{"formula": "Zn4SSe2Te", "sg": "Cm", "xc": "Stillinger-Weber (force field)", "volume [Å³ per atom]": 24}
{"formula": "cesium hexabromotungstate(V) (CsWBr6)", "sg": "R-3m, #166", "xc": "DFT (PBEsol)", "remark": "without LO-TO splitting", "highest zone-center phonon [cm⁻¹]": 230}
{"formula": "rubidium thorium gold selenide Rb2ThAu2Se4", "sg": "C2/m, #12", "case": "using the Rb2ThAu2Te4 cell parameters", "xc": "r2SCAN+SOC", "theoretical band gap [eV]": 1.2}
{"formula": "SrCa3O4", "sg": "Pm-3m", "xc": "MACE-MPA-0 (machine-learned potential)", "volume [Å³ per atom]": 15}
{"formula": "intermetallic BaZn2PtAu", "sg": "I4mm, #107", "xc": "DFT (r2SCAN)", "resistivity times mean free path, ρλ (along c) [10⁻¹⁶ Ω m²]": 15.56}
{"formula": "gold cobalt oxide AuCoO2", "sg": "P63/mmc, #194", "xc": "DFT (r2SCAN)", "density [g/cm³]": 10.92, "mean distance to the nearest neighbour [Å]": 1.960, "lattice constant a [Å]": 2.883, "lattice constant c [Å]": 12.17, "mean distance from the O site to its 4 nearest neighbours [Å]": 1.960}
{"formula": "zinc indium gallium telluride ZnInGaTe4", "sg": "I-4, #82", "xc": "WC", "theoretical band gap [eV]": 0.5}
{"formula": "intermetallic MnFe2Ru", "sg": "I4/mmm, #139", "xc": "optPBE-vdW", "formation energy [eV per atom]": 0.1}
{"formula": "barium peroxide (BaO2)", "sg": "Immm, #71", "xc": "DFT (PBEsol)", "static dielectric constant": 12, "measured": "BaO2 (I4/mmm): static permittivity = 10.7 (298 K, at 2 MHz)"}
{"formula": "zirconium iridium germanide ZrIrGe", "sg": "P-6m2, #187", "xc": "DFT (PBEsol)", "lowest optical phonon at the zone centre (negative if imaginary) [cm⁻¹]": 116.5}
{"formula": "B2 FeCo", "case": "+1.2% biaxial strain parallel to (110)", "xc": "hybrid DFT (HSE06)", "remark": "without LO-TO splitting", "highest zone-center phonon [cm⁻¹]": 276}
{"formula": "intermetallic MoCo", "sg": "P4/mmm, #123", "case": "+1% biaxial strain parallel to (001)", "xc": "DFT (PBEsol)", "volume [Å³ per atom]": 13}
{"formula": "Sc4PSe3", "sg": "Pm-3m", "case": "-2% biaxial strain in the (111) plane", "xc": "DFT (PBEsol)", "energy relative to the unstrained cell [meV/atom]": 6.946, "mean in-plane stress, positive in tension [GPa]": -2.938}
{"formula": "intermetallic Rh2PtGa", "sg": "P4/mmm, #123", "xc": "N12", "volume [Å³ per atom]": 14}
{"formula": "ZnSbP", "sg": "I212121, #24", "case": "using the ZnAsP cell parameters", "xc": "hybrid DFT (HSE06)", "theoretical band gap [eV]": 0.5}
{"formula": "silver mercury tin sulfide Ag2HgSnS4", "sg": "I-42m, #121", "xc": "HISS", "volume [Å³ per atom]": 25}
{"formula": "CoIrAg", "sg": "I4mm", "case": "on the lattice of CoNiAg", "xc": "DFT-LDA", "magnetic moment [μB per atom]": 0.2}
{"formula": "intermetallic Ni4CuAgAl6", "sg": "C2/m, #12", "xc": "DFT (PBEsol)", "elastic Debye temperature [K]": 456.1}
{"formula": "Ag4LiI5", "sg": "R-3m", "xc": "DFT (r2SCAN)", "formation energy [eV per atom]": -0.6}
{"formula": "gallium aluminum nitride GaAl3N4", "sg": "C2/m, #12", "case": "(001)-plane biaxial strain: -3%, cell clamped out of plane", "xc": "OFR2", "energy relative to the unstrained cell [meV/atom]": 35.06, "mean in-plane stress, positive in tension [GPa]": -23.05}
{"formula": "Ca2C3", "sg": "C2/m", "xc": "PET-OMat-S (machine-learned potential)", "formation energy [eV per atom]": -0.2}
{"formula": "ZnCdMg2TeSe3", "sg": "Pmm2, #25", "xc": "PBEsol+U", "remark": "doubtful", "hole mass (harmonic mean over directions) [m_e]": 0.339}
{"formula": "intermetallic Mg2HgSn", "sg": "Fm-3m, #225", "xc": "vdW-DF2", "remark": "without LO-TO splitting", "highest zone-center phonon [cm⁻¹]": 119}
{"formula": "SrMg2SbBi", "sg": "P3m1, #156", "xc": "DFT (PBEsol)", "elastic Debye temperature [K]": 235.3}
{"formula": "lanthanum lead oxide LaPbO", "sg": "P4/nmm, #129", "xc": "DFT (r2SCAN)", "lattice constant a [Å]": 4.158, "lattice constant c [Å]": 8.422, "density [g/cm³]": 8.259, "mean distance to the nearest neighbour [Å]": 2.668, "mean distance from Pb to its 4 nearest neighbours [Å]": 3.228}
{"formula": "intermetallic Na2IrNi", "sg": "R3m, #160", "xc": "HSEsol", "density of states within about 0.2 eV of the Fermi level [states/eV per atom]": 0.293, "spin polarisation near the Fermi level [%]": -48.79, "largest spin moment on one atom [μB]": 0.939}
{"formula": "magnesium zirconium nitride MgZr3N", "sg": "Pm-3m, #221", "xc": "SevenNet-0 (machine-learned potential)", "lowest optical phonon at the zone centre (negative if imaginary) [cm⁻¹]": 106.7}
{"formula": "indium monotelluride-II", "case": "shear strain of +3% between the [001] and [110] directions", "xc": "hybrid DFT (HSE06)", "density of states within about 0.2 eV of the Fermi level [states/eV per atom]": 0.456, "mean Fermi velocity [10⁵ m/s]": 9.862, "energy relative to the unstrained cell [meV/atom]": 1.222, "shear stress [GPa]": 0.337}
{"formula": "YScO2S", "sg": "P4mm", "xc": "DFT (PBEsol)", "volume [Å³ per atom]": 17}
{"formula": "indium aluminum arsenide InAl3As4", "sg": "P-43m, #215", "case": "+1.6% strain applied along the [001] axis", "xc": "GFN1-xTB (tight binding)", "energy relative to the unstrained cell [meV/atom]": 0.642, "uniaxial stress, positive in tension [GPa]": 0.584}
{"formula": "Pb3Sn3S2Se4", "sg": "C2, #5", "case": "-0.5% biaxial strain parallel to (010)", "xc": "hybrid DFT (HSE06)", "theoretical band gap [eV]": 0.3}
{"formula": "InGaP2", "sg": "P-4m2", "case": "3 + 3 superlattice", "xc": "DFT (r2SCAN)", "mean lattice thermal conductivity at 300 K [W/(m K)]": 30.89, "lattice thermal conductivity across the c axis at 300 K [W/(m K)]": 34.49, "lattice thermal conductivity along the c axis at 300 K [W/(m K)]": 23.67, "mean lattice thermal conductivity at 300 K with a single isotope of each element [W/(m K)]": 31.66}